{"formula": "CH3(ads) on Rh(111) (1.9 CH3C5H4/nm² preadsorbed)", "case": "1.57 nm² surface supercell", "xc": "RPBE//rev-vdW-DF2", "remark": "the same calculation in rev-vdW-DF2 missed its lab check on clean surfaces; the clean surface's cell may differ in width", "weakening of adsorption relative to the clean surface (positive if weaker) [eV]": -0.03}
{"formula": "diamond-cubic germanium", "sg": "#227", "case": "K substitutional", "xc": "DD-RSH-CAM", "remark": "an unsure finite-size correction; a charge may not be stable; not converged with the cell's size; unreliable, as a larger cell changes the relaxation energy greatly; this method missed its lab check on levels", "Franck–Condon relaxation energy on hole trapping by the -2 charge state [eV]": 0.18}
{"formula": "GaP (F-43m) with C on 3.12% of the P sites (7.7×10²⁰ cm⁻³)", "case": "periodic array of neutral dopants, at the undoped r2SCAN lattice, no spin-orbit coupling", "xc": "LAK on r²SCAN geometries", "remark": "the same calculation in HSE06 missed its lab check", "calculated band-gap change ΔEg for jellium hole doping of the pure host to the same carrier concentration [eV]": 0.021, "optical effective mass of the undoped host with the same number of holes in a jellium background [m_e]": 0.489, "unscreened ħω_p (undoped host, same hole concentration in jellium) [eV]": 1.48}
{"formula": "CCHNH2 on the Co/Si-terminated (110) surface of CoSi2", "xc": "rev-vdW-DF2", "shortest C–Si bond length between adsorbate and surface [angstrom]": 1.86, "adsorbate C–C bond length [angstrom]": 1.37, "C–H bond length in the adsorbate [angstrom]": 1.10, "C–N bond length in the adsorbate [angstrom]": 1.35, "longest nitrogen-hydrogen bond length in the adsorbate [angstrom]": 1.02}
{"formula": "amorphous Ga-Zn oxide (Ga:Zn = 5:1)", "case": "Ga atom (with a share of the trapped electrons; neighbours O at 1.86 and 1.98 Å; H at 1.63 Å; nearest metal Ga at 2.56 Å; 1.62 Å from the defect) at an O vacancy with one H 2.9 Å away (charge -1; as H on metal; the missing O was bonded to 3 Ga; the metals nearest to the vacant site are Ga at 1.5 Å, Ga at 1.6 Å, Ga at 2.1 Å, Ga at 3.1 Å and Ga at 3.5 Å)", "xc": "DFT (r2SCAN)", "remark": "a learned potential made the glass; metals trap two of the electrons", "number of s electrons gained within the atom's sphere on introducing the defect": 0.10}
{"formula": "sapphire (alumina)", "case": "substitutional As on the O site, net magnetization 0 μB (q = +5), 1 μB (q = +4)", "xc": "DFT (r2SCAN)", "remark": "it has rearranged away from the named sites; an unsure charge correction; this method missed its lab check", "transition level ε(5+/4+) measured from the VBM [eV]": 1.39, "transition level ε(5+/4+) measured down from the CBM [eV]": 5.76}
{"formula": "H2* → 2 H* on nickel/silicon-terminated NiSi(111) precovered with 6.9 chlorine atoms per square nanometre", "case": "1.16 nm² surface supercell", "xc": "rev-vdW-DF2", "remark": "this method missed its lab check on clean surfaces' barriers; DFT didn't follow the whole path", "barrier height from the adsorbed reactant to the transition state [eV]": 0.59, "apparent activation energy relative to the gas-phase reactant [eV]": 0.51}
{"formula": "amorphous In-Ga mixed oxide with a molar In-to-Ga ratio of 1:5", "case": "O atom (neighbours Ga at 1.85 Å (which has 4 O), Ga at 1.90 Å (5 O), In at 2.10 Å (6 O); 2.37 Å from the defect) at an O vacancy (charge +2; the missing O was bonded to 1 In and 2 Ga; nearest metals In at 2.3 Å, Ga at 2.5 Å, Ga at 2.9 Å, Ga at 3.1 Å and Ga at 3.3 Å)", "xc": "HSE06 on r²SCAN geometries", "remark": "such values missed their lab check; a learned potential made the glass; includes a lasting rearrangement of the glass", "nuclear quadrupole coupling constant C_Q of ¹⁷O [MHz]": 5.55, "quadrupolar asymmetry parameter ηQ": 0.79}